First-principles data

CsRbPdSe2 (space group C2/m, monoclinic)
functional: r²SCAN
formation enthalpy: -1.1 eV per atom

MgZnPb6S6Se2 (space group Imm2, orthorhombic)
functional: r²SCAN
formation enthalpy: -0.7 eV per atom

AgAlTe2 (space group I-42d, tetragonal)
functional: GGA-PBEsol
formation enthalpy: -0.3 eV per atom

Mn3Fe4 (space group I4/mmm, tetragonal)
functional: GGA-PBEsol
formation enthalpy: 0.1 eV per atom

LaCO3F (space group P-62m)
functional: r²SCAN
formation enthalpy: -3.0 eV per atom

Cd3HgS3Te (space group Pmm2)
functional: GGA-PBEsol
formation enthalpy: -0.5 eV per atom

Ba2F5 (space group Ibam)
functional: r²SCAN
formation enthalpy: -3.5 eV per atom

NbW3Ni4Ge4 (space group Pm, monoclinic)
functional: r²SCAN
formation enthalpy: -0.1 eV per atom

Ta3Nb5 (space group Im-3m, cubic)
functional: PET-OMat-S (machine-learned potential)
formation enthalpy: 0.0 eV per atom

Au9Cu (space group P2/m, monoclinic)
functional: PET-OMat-S (machine-learned potential)
remark: doubtful
formation enthalpy: 0.0 eV per atom

In5GaNP4As (space group R3)
functional: r2SCAN+D3(BJ)-ATM
formation enthalpy: -0.3 eV per atom

Sr4Al5Ga (space group Amm2, orthorhombic)
functional: PET-OMAD-S (machine-learned potential)
formation enthalpy: -0.2 eV per atom

Sc7Ge2Te2 (space group Imm2, orthorhombic)
functional: optB88-vdW
remark: doubtful: it includes the strain energy of another functional's geometry
formation enthalpy: -0.8 eV per atom

NbCl4 (space group C2/m, monoclinic)
functional: rev-vdW-DF2
formation enthalpy: -1.5 eV per atom
measured: formation enthalpy = -694.5 kJ/mol (298 K)

BaCaAg2Zn2 (space group P-3m1)
functional: GGA-PBEsol
formation enthalpy: -0.3 eV per atom

Ta3Nb2Au (space group Cmmm, orthorhombic)
functional: SevenNet-l3i5 (machine-learned potential)
formation enthalpy: 0.0 eV per atom